{"formula": "Os", "sg": "P63/mmc", "xc": "PBEsol + non-self-consistent spin-orbit coupling on rescaled r2SCAN geometries", "remark": "not checked against measurements", "area-normalized bulk ballistic conductance G_bal/A along [1-100] at room temperature [×10¹⁵ S/m²]": 1.09}
{"formula": "near-interface oxygen vacancy in a-SiO2/a-InGaZnO4, structural model 2", "case": "6.6 Å into the a-InGaZnO4 from interface 1", "xc": "r2SCAN", "remark": "one site in one model; one charge is only metastable; the glass itself may hold the carrier; a nearby site is lower; a lower state of another sort isn't counted; a lower structure may be missing; the same calculation in HSE06 missed its lab check", "thermodynamic charge-state transition energy (+2/+1) measured from the valence band top of amorphous InGaZnO4 [eV]": 1.67}
{"formula": "single Mo atom on free-standing graphene with a six-atom vacancy (one ring removed) whose 6 edge atoms are substituted by N", "xc": "r2SCAN+rVV10", "remark": "this method missed its lab check", "maximum binding energy over all sites, relative to the free atom (positive = bound) [eV]": 5.09, "ΔE at the most stable site vs. bulk Mo [eV]": 0.90, "ΔE_min (ref. adatom on pristine sheet) [eV]": -4.80}
{"formula": "InGaZnO4 in the amorphous phase", "case": "O atom (bonded to 2 In and 1 Zn at 1.85 to 2.08 Å), defect-free, melt-quenched sample 4", "xc": "LAK on r2SCAN geometries", "remark": "such values missed their lab check; a learned potential made the glass", "¹⁷O quadrupole coupling constant (C_Q) [MHz]": 4.02}
{"formula": "ferroelectric TaLiO3", "case": "point defect Zn_i", "xc": "r2SCAN", "remark": "the guest may have taken a host atom's site", "shortest Zn–O separation, defect charge +2 [angstrom]": 1.98}
{"formula": "cyclo[C(CH2)CHCHCHCH]* → cyclo[C(CH2)CCHCHCH]* + H* on the Sc/Si-terminated ScSi(010) surface (axes c < a < b)", "xc": "r2SCAN+rVV10//rev-vdW-DF2", "remark": "not checked against measurements", "ΔE of reaction with adsorbates at infinite separation [eV]": 0.55}
{"formula": "N-doped 3C-SiC (F-43m, 4.5×10²⁰ cm⁻³, 0.926% of C sites substituted)", "case": "without spin-orbit coupling, periodic arrangement of neutral dopant atoms, undoped bulk r2SCAN cell dimensions", "xc": "LAK on r2SCAN geometries", "remark": "not checked against measurements", "calculated band gap Eg of the undoped host [eV]": 2.135}
{"formula": "polar o-phase (Pca21) ZrO2 (001) film with 4 layers of metal ions and vacuum on both sides", "case": "27 Å² surface cell, each face with 2 O replaced at 2 F per O, polar along [001], faces identified by polarization as cut", "xc": "r2SCAN+rVV10", "remark": "not checked against measurements; the film left that phase as it relaxed, and what it became depends on the search", "distance between cation planes 1 and 2, counting from the positively polarised side [angstrom]": 2.822, "distance between cation planes 2 and 3, counting from the positively polarised side [angstrom]": 2.349, "distance between cation planes 3 and 4, counting from the positively polarised side [angstrom]": 2.823}